Computed values

Nb2Pt9Ag (space group P4/mmm) was studied in r²SCAN, where its Nb 4d PDOS at EF (states/eV/Nb atom) equals 0.32, its Pt 5d PDOS at EF (states/eV/Pt atom) equals 0.43 and its Ag 4d PDOS at EF (states/eV/Ag atom) equals 0.19.
Within r2SCAN+rVV10, AuNb2S6 (space group #12) is found to have an Au 5d PDOS at EF (states/eV/Au atom) of 0.21, a Nb 4d PDOS at EF (states/eV/Nb atom) of 0.39 and a S 3p PDOS at EF (states/eV/S atom) of 0.15.
Y5As4Te (space group #12) was studied in r2SCAN+rVV10, where its Y 4d PDOS at EF (states/eV/Y atom) equals 0.32, its As 4s PDOS at EF (states/eV/As atom) equals 0.001, its As 4p PDOS at EF (states/eV/As atom) equals 0.058, its Te 5s PDOS at EF (states/eV/Te atom) equals 0.002 and its Te 5p PDOS at EF (states/eV/Te atom) equals 0.049.
Within r²SCAN, Ba2Ir3AgSn4 (space group P-4m2) is found to have a Ba 5d PDOS at EF (states/eV/Ba atom) of 0.63, an Ir 5d PDOS at EF (states/eV/Ir atom) of 0.86, an Ag 4d PDOS at EF (states/eV/Ag atom) of 0.081, a Sn 5s PDOS at EF (states/eV/Sn atom) of 0.055 and a Sn 5p PDOS at EF (states/eV/Sn atom) of 0.57.
Within r²SCAN, La8O3N4 (space group C2/m) is found to have a La 5d PDOS at EF (states/eV/La atom) of 0.52, a La 4f PDOS at EF (states/eV/La atom) of 0.075, an O 2p PDOS at EF (states/eV/O atom) of 0.030 and a N 2p PDOS at EF (states/eV/N atom) of 0.051.
SrAuAl2 (space group #63) was studied in r²SCAN, where its Sr 4d PDOS at EF (states/eV/Sr atom) equals 0.59, its Au 5d PDOS at EF (states/eV/Au atom) equals 0.096 and its Al 3p PDOS at EF (states/eV/Al atom) equals 0.61.
Hf2FeZn (space group #123) was studied in r²SCAN, where its Hf 5d PDOS at EF (states/eV/Hf atom) equals 0.69, its Fe 3d PDOS at EF (states/eV/Fe atom) equals 0.53 and its Zn 3d PDOS at EF (states/eV/Zn atom) equals 0.021.
Within r²SCAN, GdNiIn (space group #189) is found to have a Gd 5d PDOS at EF (states/eV/Gd atom) of 0.63, a Gd 4f PDOS at EF (states/eV/Gd atom) of 0.042, a Ni 3d PDOS at EF (states/eV/Ni atom) of 0.43, an In 5s PDOS at EF (states/eV/In atom) of 0.024 and an In 5p PDOS at EF (states/eV/In atom) of 0.52.
Gd2IrPb (space group #123) was studied in r²SCAN, where its Gd 5d PDOS at EF (states/eV/Gd atom) equals 0.44, its Gd 4f PDOS at EF (states/eV/Gd atom) equals 0.024, its Ir 5d PDOS at EF (states/eV/Ir atom) equals 0.47, its Pb 6s PDOS at EF (states/eV/Pb atom) equals 0.028 and its Pb 6p PDOS at EF (states/eV/Pb atom) equals 0.24.
Within r²SCAN, Zr4PdAg (space group #65) is found to have a Zr 4d PDOS at EF (states/eV/Zr atom) of 0.42, a Pd 4d PDOS at EF (states/eV/Pd atom) of 0.19 and an Ag 4d PDOS at EF (states/eV/Ag atom) of 0.024.
Zr3GaN (space group #63) was studied in r²SCAN, where its Zr 4d PDOS at EF (states/eV/Zr atom) equals 0.74, its Ga 4s PDOS at EF (states/eV/Ga atom) equals 0.018, its Ga 4p PDOS at EF (states/eV/Ga atom) equals 0.19 and its N 2p PDOS at EF (states/eV/N atom) equals 0.043.
Mg17IrZn11 (space group #8) was studied in r²SCAN, where its Ir 5d PDOS at EF (states/eV/Ir atom) equals 0.39 and its Zn 3d PDOS at EF (states/eV/Zn atom) equals 0.005.
Within r²SCAN, MgHfPdPt (space group #216) is found to have a Hf 5d PDOS at EF (states/eV/Hf atom) of 0.82, a Pd 4d PDOS at EF (states/eV/Pd atom) of 0.24 and a Pt 5d PDOS at EF (states/eV/Pt atom) of 0.27.
Ca3CoC4 (space group #12) was studied in r²SCAN, where its Ca 3d PDOS at EF (states/eV/Ca atom) equals 0.15, its Co 3d PDOS at EF (states/eV/Co atom) equals 0.16 and its C 2p PDOS at EF (states/eV/C atom) equals 0.13.
Zr8N7 (space group C2/m) was studied in r²SCAN, where its Zr 4d PDOS at EF (states/eV/Zr atom) equals 0.46 and its N 2p PDOS at EF (states/eV/N atom) equals 0.089.
Within r2SCAN+U, Ruddlesden–Popper Sr2LaMn2O7 is found to have a Sr 4d PDOS at EF (states/eV/Sr atom) of 0.004, a La 5d PDOS at EF (states/eV/La atom) of 0.003, a La 4f PDOS at EF (states/eV/La atom) of 0.001, a Mn 3d PDOS at EF (states/eV/Mn atom) of 0.21 and an O 2p PDOS at EF (states/eV/O atom) of 0.043.
Within r²SCAN, Sr3Ir4Ga2 (space group C2/m) is found to have a Sr 4d PDOS at EF (states/eV/Sr atom) of 0.19, an Ir 5d PDOS at EF (states/eV/Ir atom) of 0.52, a Ga 4s PDOS at EF (states/eV/Ga atom) of 0.031 and a Ga 4p PDOS at EF (states/eV/Ga atom) of 0.25.
Ti16C5N3 (space group Cm) was studied in r²SCAN, where its Ti 3d PDOS at EF (states/eV/Ti atom) equals 0.86, its C 2p PDOS at EF (states/eV/C atom) equals 0.063 and its N 2p PDOS at EF (states/eV/N atom) equals 0.043.
Within r²SCAN, LaY2Pd (space group #63) is found to have a La 5d PDOS at EF (states/eV/La atom) of 1.04, a La 4f PDOS at EF (states/eV/La atom) of 0.092, an Y 4d PDOS at EF (states/eV/Y atom) of 0.92 and a Pd 4d PDOS at EF (states/eV/Pd atom) of 0.096.
Ti3Ru2Au (space group #123) was studied in r²SCAN, where its Ti 3d PDOS at EF (states/eV/Ti atom) equals 0.98, its Ru 4d PDOS at EF (states/eV/Ru atom) equals 0.23 and its Au 5d PDOS at EF (states/eV/Au atom) equals 0.18.
ScMoMn4 (space group F-43m) was studied in r²SCAN, where its Sc 3d PDOS at EF (states/eV/Sc atom) equals 0.91, its Mo 4d PDOS at EF (states/eV/Mo atom) equals 1.28 and its Mn 3d PDOS at EF (states/eV/Mn atom) equals 0.62.
Within r²SCAN, MgIrCuIn (space group #216) is found to have an Ir 5d PDOS at EF (states/eV/Ir atom) of 0.67, a Cu 3d PDOS at EF (states/eV/Cu atom) of 0.099, an In 5s PDOS at EF (states/eV/In atom) of 0.064 and an In 5p PDOS at EF (states/eV/In atom) of 0.43.
La6PdGa3 (space group Pnnm) was studied in r²SCAN, where its La 5d PDOS at EF (states/eV/La atom) equals 0.81, its La 4f PDOS at EF (states/eV/La atom) equals 0.12, its Pd 4d PDOS at EF (states/eV/Pd atom) equals 0.10, its Ga 4s PDOS at EF (states/eV/Ga atom) equals 0.017 and its Ga 4p PDOS at EF (states/eV/Ga atom) equals 0.64.
Zr3Co2Au3 (space group P-62m) was studied in r²SCAN, where its Zr 4d PDOS at EF (states/eV/Zr atom) equals 0.80, its Co 3d PDOS at EF (states/eV/Co atom) equals 0.35 and its Au 5d PDOS at EF (states/eV/Au atom) equals 0.14.
Within r²SCAN, zircon-type EuCrO4 is found to have a Eu 5d PDOS at EF (states/eV/Eu atom) of 0.061, a Eu 4f PDOS at EF (states/eV/Eu atom) of 2.35, a Cr 3d PDOS at EF (states/eV/Cr atom) of 0.60 and an O 2p PDOS at EF (states/eV/O atom) of 0.10.
Within r²SCAN, Mg4Rh5Ga (space group #123) is found to have a Rh 4d PDOS at EF (states/eV/Rh atom) of 0.51, a Ga 4s PDOS at EF (states/eV/Ga atom) of 0.023 and a Ga 4p PDOS at EF (states/eV/Ga atom) of 0.23.
Within r²SCAN, Sc5InAl2 (space group #140) is found to have a Sc 3d PDOS at EF (states/eV/Sc atom) of 0.87, an In 5s PDOS at EF (states/eV/In atom) of 0.008, an In 5p PDOS at EF (states/eV/In atom) of 0.21 and an Al 3p PDOS at EF (states/eV/Al atom) of 0.33.
Pd2As (space group P-62m) was studied in r²SCAN, where its Pd 4d PDOS at EF (states/eV/Pd atom) equals 0.40, its As 4s PDOS at EF (states/eV/As atom) equals 0.13 and its As 4p PDOS at EF (states/eV/As atom) equals 0.54.
Within r²SCAN, Ba3Pt3Zn8 (space group #71) is found to have a Ba 5d PDOS at EF (states/eV/Ba atom) of 0.72, a Pt 5d PDOS at EF (states/eV/Pt atom) of 0.19 and a Zn 3d PDOS at EF (states/eV/Zn atom) of 0.010.
Within r²SCAN, VCoPt14 (space group P4/mmm) is found to have a V 3d PDOS at EF (states/eV/V atom) of 1.48, a Co 3d PDOS at EF (states/eV/Co atom) of 0.59 and a Pt 5d PDOS at EF (states/eV/Pt atom) of 1.08.
Hf2Pd3 (space group #63) was studied in r²SCAN, where its Hf 5d PDOS at EF (states/eV/Hf atom) equals 0.62 and its Pd 4d PDOS at EF (states/eV/Pd atom) equals 0.13.
Sr2RhIrSi2 (space group P-4m2) was studied in r2SCAN+rVV10, where its Sr 4d PDOS at EF (states/eV/Sr atom) equals 0.59, its Rh 4d PDOS at EF (states/eV/Rh atom) equals 0.23, its Ir 5d PDOS at EF (states/eV/Ir atom) equals 0.24 and its Si 3p PDOS at EF (states/eV/Si atom) equals 0.24.